{"formula": "orthorhombic SrThBr6", "sg": "No. 51", "xc": "r2SCAN+rVV10", "rigidity modulus [GPa]": 12.6, "E [GPa]": 33.0, "Poisson ratio": 0.31, "mass per unit volume [g/cm3]": 5.57, "bulk modulus −V(∂P/∂V) [GPa]": 26.3, "AU": 1.8}
{"formula": "orthorhombic U2Co3Si5", "sg": "No. 72", "xc": "r2SCAN", "PDOS(EF) of uranium 6d orbitals per eV per atom of U": 0.14, "PDOS(EF) of uranium 5f orbitals per eV per atom of U": 0.93, "PDOS(EF) of cobalt 3d orbitals per eV per atom of Co": 0.28, "PDOS(EF) of silicon 3p orbitals per eV per atom of Si": 0.082}
{"formula": "orthorhombic MnFe3", "sg": "No. 25", "xc": "r2SCAN", "minimum Fe–Fe interatomic distance [Å]": 2.49, "minimum Mn–Mn interatomic distance [Å]": 2.49}
{"formula": "triclinic C20H20S2", "sg": "No. 2", "xc": "r2SCAN+rVV10", "DOS effective mass md* of the conduction band [m_0]": 5.1, "CB effective density of states at room temperature [per cm³]": 2.9e+20, "gap to the next-higher conduction band [eV]": 0.63, "effective mass of a hole (m*h) [m_0]": 4.5, "m*_DOS,h [m_0]": 6.9, "effective density of states in the valence band at room temperature [per cm³]": 4.6e+20}
{"formula": "tetragonal SrCoAl6", "sg": "No. 123", "xc": "r2SCAN", "CIE L*": 78, "colour parameter a*": -2, "b* (CIELAB color)": 1, "colour coordinate C* (CIELAB)": 2}
{"formula": "Fe13O14", "sg": "R-3", "xc": "r2SCAN+U", "DOS(EF) [per eV per atom]": 0.46}
{"formula": "Na3Ba2UO6", "sg": "C2/m", "xc": "r2SCAN+U", "effective mass of electrons [m_0]": 2.30}
{"formula": "orthorhombic NiRh5Ir6", "sg": "No. 71", "xc": "r2SCAN", "Ni spin moment magnitude (with SOC) [μB]": 0.67, "total spin magnetic moment with spin-orbit coupling [μB per formula unit]": 1.80}
{"formula": "hexagonal ZrMn6Ge5Sb", "sg": "No. 187", "xc": "r2SCAN", "Mn–Ge nearest-neighbor distance [Å]": 2.51, "Mn–Sb nearest-neighbor distance [Å]": 2.62, "Zr–Ge nearest-neighbor distance [Å]": 2.78}
{"formula": "tetragonal Ba2HgTe2F2", "sg": "No. 115", "xc": "r2SCAN+rVV10", "DOS effective mass md* of the conduction band [m_0]": 0.32, "CB effective density of states at room temperature [per cm³]": 4.5e+18, "gap to the next-higher conduction band [eV]": 1.25, "effective mass of a hole (m*h) [m_0]": 0.86, "m*_DOS,h [m_0]": 2.8, "effective density of states in the valence band at room temperature [per cm³]": 1.2e+20}
{"formula": "monoclinic LiFeGe2O6", "sg": "No. 15", "xc": "r2SCAN+U", "n(O 2p) per atom summed over filled states": 5.1, "O 2p-band center vs. VBM (occupied states) [eV]": -2.60}
{"formula": "Y5SnTe4", "sg": "I4/m", "xc": "r2SCAN+rVV10", "n(Y 4d) per atom summed over filled states": 2.2, "band center ε_4d − EF of occupied Y states [eV]": -3.26, "n(Sn 5s) per atom summed over filled states": 1.3, "band center ε_5s − EF of occupied Sn states [eV]": -7.87, "n(Sn 5p) per atom summed over filled states": 3.3, "band center ε_5p − EF of occupied Sn states [eV]": -2.15}
{"formula": "HoCo3Ga2", "sg": "P6/mmm", "xc": "r2SCAN", "net magnetic moment excluding 4f moments [μB per formula unit]": 0.00}
{"formula": "Na3Ca2TaO6", "sg": "C2/m", "xc": "r2SCAN", "[101]-direction electron mass [m_0]": 0.90, "electron effective mass along the b axis [m_0]": 1.2, "[10−1]-direction electron mass [m_0]": 2.1}
{"formula": "orthorhombic SrCuScSeS2", "sg": "No. 63", "xc": "r2SCAN", "V/N [A^3/atom]": 21.3}
{"formula": "monoclinic Ba2CaCuGa2F14", "sg": "No. 15", "xc": "r2SCAN+U", "Ga–F nearest-neighbor distance [Å]": 1.86, "Cu–F nearest-neighbor distance [Å]": 1.87, "Ca–F nearest-neighbor distance [Å]": 2.26, "Ba–F nearest-neighbor distance [Å]": 2.68}